compound & space group & case & theory & remark & result \\
\hline
Si$_3$H$_8$(ads) on CoSi(100) (Co/Si-terminated, precovered with Cp at 1.9 × 10¹⁴ cm⁻²) & - & 1.56 nm² cell & rev-vdW-DF2 & this method missed its lab check on clean surfaces; an adsorbate has partly split; an adsorbed state may be short-lived; it may split as it lands; the clean surface's cell may differ in width & weakening of adsorption relative to the clean surface (positive if weaker) 0.35 eV \\
decomposition of surface-bound CF$_2$ to surface-bound CF and fluorine adatom on Pt(111) & - & - & rev-vdW-DF2 & this method missed its lab check & intrinsic activation energy of the surface step, from the adsorbed reactant 0.77 eV \\
amorphous In-Ga-Zn-O (In:Ga:Zn = 1:3:2) & - & O atom (bonded to 1 In and 2 Ga; 3.16 Å from the defect) at interstitial H (charge -1; as H on metal; nearest metals In at 1.9 Å, Ga at 1.9 Å, Zn at 2.0 Å, Ga at 3.1 Å and Ga at 3.3 Å) & r²SCAN & such values missed their lab check; a learned potential made the glass; usually not the lowest form at this charge & ¹⁷O quadrupole coupling constant (C_Q) 5.73 MHz; η$_Q$ 0.27 \\
CH$_2$ on the Co/Si-terminated (110) surface of CoSi$_2$ & - & - & RPBE//rev-vdW-DF2 & the same calculation in rev-vdW-DF2 missed its lab check & E$_f$ (vs. CH$_4$(g), H$_2$(g)) 0.77 eV \\
monoclinic ZrO$_2$ & P2$_1$/c, No. 14 & vacancy–Nb defect pair (VO–NbZr), charge 0, spin 1/2, on the O site with 4 Zr at a mean 2.21 Å, about C1 symmetry, nucleus: Nb with 6 O at 2.04 to 2.26 Å, part of the defect and with the most spin & DD-PBE0 on HSE06 geometries & transition-metal guests' couplings missed their lab check; much of the isotropic part may be the PAW potential's error; the PAW potential put a test molecule's isotropic part far off; the orbital term is left out, and may be large & isotropic part of the ⁹³Nb hyperfine tensor -160 MHz \\
Si self-diffusion along the Σ3 (112)[1-10] symmetric tilt grain boundary in diamond-cubic Si & - & charge 0 & DD-PBE0 & not checked against measurements & Q along [1$\bar{1}$0] (formation + migration) 2.71 eV; Q along [11$\bar{1}$] (formation + migration) 3.68 eV \\
clean NiSi(010) (Pnma setting, b the shortest axis) & - & Zr atom (bonded to 4 N, and to Ni and Si of the surface) of intact adsorbed Zr(NMe2)4, coverage 0.44 per nm² & PBEsol ΔSCF on r2SCAN+rVV10 geometries & not checked against measurements; the thin slab distorts; the surface is metastable, as it has a lower form; partly dissociated, with a bond stretched by over 18%; less sure for a transition metal in a compound & core-level Zr 3d5/2 binding-energy shift (relative to Zr bonded to 4 N in gaseous Zr(NMe2)4, after adding the adsorbate-free surface's work function) 0.09 eV \\
interstitial O near the SiO$_2$/4H-SiC interfaces on both polar faces & - & 3.1 Å into the amorphous SiO2 from interface 1, the Si face, (0001), of 4H-SiC against SiO2, bonded to 1 O + 1 Si at charge 0, bonded to 2 Si at charge -2 & HSE & one site in one model; this method missed its lab check; includes rebonding & offset ΔQ of the potential energy minima in the configuration coordinate diagram, 0/-2 13.1 amu^½ Å \\
hydroxylated m-HfO$_2$($\bar{1}$11) with 2.3 terminal OH, 2.3 bridging OH and 2.3 H$_2$O per nm² & - & O atom (bonded to H and C, and to Hf of the surface) of intact adsorbed EtOH, coverage 0.76 per nm² & HSE06 ΔSCF on r2SCAN+rVV10 geometries & not checked against measurements & ΔE$_B$(O 1s) relative to O bonded to H and C in gas-phase EtOH -0.36 eV \\
bond cleavage in adsorbed SiF$_2$ yielding SiF* + F* on the Mo/Si termination of tetragonal MoSi$_2$(110) & - & - & harmonic transition-state theory on optB88-vdW//rev-vdW-DF2 & the same calculation in rev-vdW-DF2 missed its lab check on barriers & log10 of the forward rate constant in s⁻¹ at 200 °C 2.5; log10 of the forward rate constant in s⁻¹ at 300 °C 4.2; log10 of the forward rate constant in s⁻¹ at 400 °C 5.4; log10 of the reverse rate constant in s⁻¹ at 300 °C, per site at unit coverages 8.2; reactive sticking coefficient at 300 °C (log10) 0.0 \\
HfZrO4 & Pc & Ta on Hf's site next to interstitial H, polar orthorhombic phase, Hf and Zr in alternate (001) planes, charge +1, spin 1/2, about C1 symmetry, nucleus: Zr with 7 O at 2.04 to 2.25 Å, 3.46 Å from the atom with the most spin & PBEsol on HSE06 geometries & hardly checked against measurements for such a metal; this charge is never the stable one; the isotropic part is numerically unsure by about 3 MHz; the isotropic part lacks core polarization & isotropic ⁹¹Zr HFCC -11.5 MHz \\
OH-terminated α-Al$_2$O$_3$(1$\bar{1}$02) with terminal and bridging OH densities of 4.1 and 4.1 nm⁻², respectively & - & N atom (bonded to 2 H and C, and to Al of the surface; donating 2 H bonds to O) of intact adsorbed aniline, coverage 0.82 per nm² & r2SCAN ΔSCF on r2SCAN+rVV10 geometries & - & N 1s binding energy (referenced to the vacuum level of the adsorbate-free surface, calibrated to one measured line) 404.54 eV \\
GaF$_3$ in the amorphous phase & - & ligand transfer F* + SiCl2(CH3)2 → Cl* + SiFCl(CH3)2, which hands Cl to a top Ga atom (originally bonded to 5 F), 1.39 nm² cell & HSE06-D3(BJ)//r2SCAN+rVV10 & r2SCAN+rVV10 missed its lab check on barriers; one site of one small amorphous model & activation energy E$_a$, referenced to the adsorbed state 0.31 eV; TS energy relative to separated reactants -0.25 eV; transition-state energy relative to the adsorbed products 0.93 eV \\
MgO & - & vacancy–N defect pair (VMg–NO), charge 0, spin 1/2, about Cs symmetry, nucleus: O with 5 Mg at 1.99 to 2.06 Å, 2.99 Å from the atom with the most spin & PBEsol on HSE06 geometries & this charge is never the stable one & isotropic part of the ¹⁷O hyperfine tensor -7.98 MHz; anisotropic ¹⁷O hyperfine coupling constant b (A∥ = a + 2b) -5.67 MHz; oxygen-17 quadrupole coupling constant (QCC) 1.00 MHz; Voronoi atomic spin population ρ 0.035 electrons \\
Ru$_2$Al$_3$ & I4/mmm, No. 139 & self-supporting film (orientation (101), thickness 1.86 nm), 31 atomic layers, both faces Al-terminated and cut 0.58 Å above the next Al layer & PBEsol on rescaled r2SCAN geometries & - & DOS at E$_F$ 0.377 states/(eV atom) \\
polar orthorhombic (Pca21) HfO2 with Y on 6.25% of the cation sites and P on 6.25% of the cation sites & - & stress-free, one quasi-random Hf28Y2P2O64 cell, uniform polarization reversal through the tetragonal structure & r2SCAN+rVV10 & not checked against measurements; the tetragonal structure is distorted & total energy change on polarization reversal with the dopant configuration frozen -14.3 meV per formula unit; spontaneous polarization P$_s$ (half the switched charge along c) 39.6 μC/cm2 \\